Simulation summary

| formula | symmetry | system | functional | remark | result |
|---|---|---|---|---|---|
| the aqueous cleavage of the Hf-O bond of Hf(OH)3-OHf(OH)3 (a cluster model of HfO2) by OH⁻ | - | 4 further explicit waters, etchant at 1 mol/L, hydrolysis | ωB97M-V/SMD//B3LYP-D4 | this method missed its lab check; the change with temperature is unreliable; the metal has fewer neighbors than in many solids, so may react far more easily than its film; the metal may hold too few waters; ωB97M-V's barriers on metals are below measured ones; forms with a further bridge, which can be much lower, were left out | Gibbs energy of activation at 80 °C taken as the largest increase from the reactants or any preceding minimum 56.6 kJ/mol; log10 k (Eyring, per bond, k in s⁻¹, 80 °C, 1 M etchant) 4.5 |
| Al on Zn's site with added H near the interface of amorphous HfO2 on amorphous InGaZn4O7 | - | 2.3 Å into the amorphous InGaZn4O7 from interface 1 | HSE06 hybrid DFT | one site in one model; not checked against measurements | defect passivation energy, H₂ molecule reference, mid-gap Fermi level of amorphous InGaZn₄O₇ (negative = energy released) -1.51 eV |
| RuCp2 adsorbed on bare α-quartz SiO2(0001), closed by siloxane bridges | - | associative (non-dissociative) adsorption at 0.70 nm⁻² | r2SCAN+rVV10 | - | E_def,surf 0.00 eV; adsorbate deformation energy 0.01 eV; interaction energy of the deformed adsorbate and surface -0.46 eV; nonlocal vdW term of the adsorption energy -0.35 eV |
| initially bare amorphous InGaZnO4, after adsorbing 7.7 HBr per nm² | - | 1.16 nm² cell | r2SCAN+rVV10 | a rebuilt layer, which a real surface needn't reach; from a provisional projection; one patch of a glass that a learned potential made | mean pre-modification ICOHP of the unbroken back bonds to O for a lifted surface Zn atom that binds 3 added Br -2.58 eV; average ICOHP(Zn–O) after modification over the back bonds that remain intact for a lifted surface Zn bound to 3 added Br -1.85 eV |
| H-passivated Si₀.₇₅Ge₀.₂₅(001)-2×1, except at the reaction site, pseudomorphic to Si with −1.0% in-plane strain | - | reaction SiHCl3(g) → SiHCl2* + Cl* (dissociative adsorption; SiHCl2 goes to the Ge atom and Cl to the Si atom) at the two atoms of one dimer (bare Si and bare Ge), slab model with a 2.36 nm² lateral cell | transition-state theory on r2SCAN+rVV10 | this method missed its lab check on barriers; one random arrangement of the alloy | log10 k (s⁻¹) for barrier crossing from the adsorbed state, 800 °C 10.5; log10 k (s⁻¹) for barrier crossing from the adsorbed state, 1000 °C 10.7 |
| substitutional Ni at the W site 1.2 Å below the Si-terminated (112) surface of tetragonal WSi₂ | - | - | rev-vdW-DF2 | this method missed its lab check on pure metals | substitutional incorporation energy of Ni from its ferromagnetic elemental solid, with the displaced W placed in solid W 0.64 eV; energy of the impurity at this site relative to the same kind of site 5.1 Å deep (negative means more stable here) -0.69 eV |
| amorphous In-Ga-Zn oxide (In:Ga:Zn = 2:3:1) | - | O atom (bonded to 1 In and 2 Ga; 2.45 Å from the defect) at interstitial H (charge -1; as H on metal; nearest metals Ga at 1.6 Å, Zn at 1.7 Å, Ga at 2.5 Å, Ga at 3.0 Å and In at 3.0 Å) | HSE06 on r2SCAN geometries | such values missed their lab check; a learned potential made the glass; usually not the lowest form at this charge; includes a lasting rearrangement of the glass | C_Q(¹⁷O) 5.59 MHz |
| Cu(100) (clean surface) | - | ordered monolayer of the alkyne C20H38 (R-C≡CH → RCC* + ½ H2, R = octadecyl) | rev-vdW-DF2 | this kind of calculation missed its lab check | SAM packing density with the lowest energy per adsorbate (3.94 vs 4.51 vs 5.26) 3.94 molecules/nm² |
| amorphous In-Ga-Zn oxide (In:Ga:Zn = 1:1:2) | - | Zn atom (bonded to 4 O at 1.91 to 2.05 Å), defect-free, quenched sample 6 | r2SCAN meta-GGA | such values missed their lab check; a learned potential made the glass | ⁶⁷Zn quadrupolar coupling constant C_Q -17.1 MHz; quadrupolar asymmetry parameter ηQ 0.72 |
| W(NtBu)2(NMe2)2 adsorbed on bare α-Al2O3(0001) | - | associative (non-dissociative) adsorption at 0.73 nm⁻² | r2SCAN+rVV10 | - | E_def,surf 1.60 eV; adsorbate deformation energy 3.64 eV; interaction energy of the deformed adsorbate and surface -9.21 eV; nonlocal vdW term of the adsorption energy -1.20 eV |
| EtCp adsorbed on Co/Si-terminated CoSi2(110) | - | - | r2SCAN+rVV10//rev-vdW-DF2 | the same calculation in rev-vdW-DF2 missed its lab check | E_f (vs. CH₄(g), H₂(g)) 6.73 eV |
| hcp Ru | P6₃/mmc, no. 194 | Zn–vacancy pair, in the lowest-energy configuration along its migration path | GGA-PBEsol | a rival form or path lies close; this method missed its lab check | lowest eigenvalue of the elastic dipole tensor (positive for lattice expansion) -9.3 eV; middle principal value of the elastic dipole tensor Pij (positive = expands the crystal) -9.3 eV; largest principal value of the elastic dipole tensor (positive for lattice expansion) -5.4 eV |
| single O_Ir defect on a site 2.2 Å under the stepped (211) surface of Ir | - | oxygen relaxes away from the ideal site | BEEF-vdW on rescaled rev-vdW-DF2 geometries | the same calculation in rev-vdW-DF2 missed its lab check on pure metals; metastable, as the impurity lies over 1 eV lower away from the site | E_sub (O from H₂O(g) − H₂(g), Ir to Ir(s)) 3.60 eV; energy of the impurity at this site relative to the same kind of site 4.6 Å deep (negative means more stable here) -0.60 eV |
| first transition state in the aqueous cleavage of the Al-O bond of Al(OH)2(H2O)-OSi(OH)3 (a cluster model of a silicate of Al) by HCl | - | 3 further explicit waters, etchant at 1 mol/L, its parts already together, a path on which the metal first binds the new group; at this point: Al-Cl forms | ωB97M-V/SMD//B3LYP-D4 | - | Wiberg index of the scissile Al–O bond to the leaving group 0.58; central Al atomic charge (IAO) 1.48 e; IAO partial charge of the leaving oxygen atom -1.07 e; WBI(Al–Cl, forming) 0.26 |
| gas-phase dissociation Hf(EtCp)(NMe2)2 → Hf(EtCp)(NMe2) + NMe2 | - | - | r2SCAN-D4//ωB97X-D3(BJ) | not checked against measurements | dissociation energy at 0 K 3.94 eV |
| gaseous Co(OMe) | - | name: methoxocobalt | r2SCAN-D4//ωB97X-D3(BJ) | not checked against measurements; a ground state's spin is unsure; not a one-electron transition, so may not be a spectrum's first strong band | IE_v 7.66 eV |